PBEsol on HSE06 geometries gives the Ga$_\text{Ge}$–V$_\text{Ge}$ complex in alpha-Ge (at the measured lattice, charge 0, spin 1/2, about Cs symmetry, nucleus: Ga with 3 Ge at 2.42 to 2.43 Å, part of the defect, 3.98 Å from the atom with the most spin) (remark: sensitive to the k-mesh; the isotropic part lacks core polarization) an isotropic hf interaction constant a of ⁶⁹Ga of 24.0 MHz and an axial hyperfine coupling constant b of ⁶⁹Ga (with A∥ = a + 2b) of -1.29 MHz.
hybrid DFT (HSE06) predicts that Be on Ga's site in wurtzite GaN [P63mc] (charge 0, spin 1/2, about C3v symmetry, nucleus: Ga with 4 N at 1.94 to 1.95 Å, 4.37 Å from the atom with the most spin, mean of 6 alike) (remark: the isotropic part lacks core polarization) has an isotropic hf interaction constant a of ⁶⁹Ga of -6.05 MHz and an axial hyperfine coupling constant b of ⁶⁹Ga (with A∥ = a + 2b) of 0.78 MHz.
PBEsol on HSE06 geometries predicts that Te$_\text{O}$ in β-Ga$_2$O$_3$ (charge +1, spin 1/2, on the O site with 3 Ga at a mean 1.91 Å, about Cs symmetry, nucleus: Ga with 5 O at 1.90 to 2.14 Å and 1 Te at 2.53 Å, 2.53 Å from the atom with the most spin, mean of 2 alike) (remark: this charge is never the stable one; the isotropic part lacks core polarization) has an isotropic hf interaction constant a of ⁶⁹Ga of 36.4 MHz and an axial hyperfine coupling constant b of ⁶⁹Ga (with A∥ = a + 2b) of 4.28 MHz.
r2SCAN on HSE06 geometries predicts that Ag$_\text{Ga}$ in zinc-blende GaAs [#216] (charge -1, spin 1/2, about C1 symmetry, nucleus: Ga with 4 As at 2.43 to 2.47 Å, 2.43 Å from the atom with the most spin) (remark: sensitive to the k-mesh; the isotropic part lacks core polarization; in a test radical the isotropic part was over 25% off the all-electron value) has an isotropic hf interaction constant a of ⁶⁹Ga of -21.9 MHz and an axial hyperfine coupling constant b of ⁶⁹Ga (with A∥ = a + 2b) of 2.04 MHz.
r2SCAN on HSE06 geometries predicts that the Ga$_\text{Al}$–Si$_\text{Al}$ complex in θ-Al$_2$O$_3$ (charge 0, spin 1/2, on the Al site with 4 O at a mean 1.77 Å and the Al site with 4 O at a mean 1.77 Å, about C1 symmetry, nucleus: Ga with 4 O at 1.84 to 1.95 Å, part of the defect, 2.56 Å from the atom with the most spin) (remark: this charge is never the stable one; the isotropic part lacks core polarization; in a test radical the isotropic part was over 25% off the all-electron value) has an isotropic hf interaction constant a of ⁶⁹Ga of 1729 MHz and an axial hyperfine coupling constant b of ⁶⁹Ga (with A∥ = a + 2b) of 49.4 MHz.
r2SCAN on HSE06 geometries predicts that O on P's site next to Si on Ga's site in zinc-blende GaP [F-43m] (charge -1, spin 1/2, about C1 symmetry, nucleus: Ga with 4 P at 2.37 to 2.39 Å, 4.25 Å from the atom with the most spin) (remark: this charge is never the stable one; the isotropic part lacks core polarization; in a test radical the isotropic part was over 25% off the all-electron value) has an isotropic hf interaction constant a of ⁶⁹Ga of 194 MHz and an axial hyperfine coupling constant b of ⁶⁹Ga (with A∥ = a + 2b) of 5.11 MHz.
r2SCAN on HSE06 geometries predicts that Au on Si's site next to Ga on Si's site in diamond cubic Si [Fd-3m] (charge -1, spin 1/2, about Cs symmetry, nucleus: Ga with 3 Si at 2.39 Å and 1 Au at 2.65 Å, part of the defect, 3.89 Å from the atom with the most spin) (remark: the isotropic part lacks core polarization; in a test radical the isotropic part was over 25% off the all-electron value) has an isotropic hf interaction constant a of ⁶⁹Ga of -19.8 MHz and an axial hyperfine coupling constant b of ⁶⁹Ga (with A∥ = a + 2b) of -3.31 MHz.
hybrid DFT (HSE06) predicts that the Ga$_\text{Si}$–Sn$_\text{Si}$ complex in low quartz (SiO$_2$) (charge 0, spin 1/2, about C1 symmetry, nucleus: Ga with 4 O at 1.75 to 1.98 Å, part of the defect, 1.98 Å from the atom with the most spin) (remark: the isotropic part lacks core polarization) has an isotropic hf interaction constant a of ⁶⁹Ga of -47.9 MHz and an axial hyperfine coupling constant b of ⁶⁹Ga (with A∥ = a + 2b) of -1.35 MHz.
PBEsol on HSE06 geometries gives Cl on C's site next to Ga on Si's site in 4H-SiC [P63mc] (4H polytype, charge -1, spin 1/2, on the hexagonal site of C and the hexagonal site of Si, about C1 symmetry, nucleus: Ga with 3 C at 1.93 to 1.94 Å and 1 Cl at 2.32 Å, part of the defect, 3.83 Å from the atom with the most spin) (remark: the isotropic part lacks core polarization) an isotropic hf interaction constant a of ⁶⁹Ga of -0.45 MHz and an axial hyperfine coupling constant b of ⁶⁹Ga (with A∥ = a + 2b) of 0.05 MHz.
hybrid DFT (HSE06) predicts that the Ga$_\text{Zr}$–V$_\text{O}$ complex in monoclinic ZrO$_2$ [#14] (charge -2, spin 1/2, on the O site with 3 Zr at a mean 2.09 Å, about C1 symmetry, nucleus: Ga with 2 O at 1.93 to 2.14 Å, part of the defect, 2.99 Å from the atom with the most spin) (remark: the isotropic part lacks core polarization) has an isotropic hf interaction constant a of ⁶⁹Ga of -181 MHz and an axial hyperfine coupling constant b of ⁶⁹Ga (with A∥ = a + 2b) of 11.1 MHz.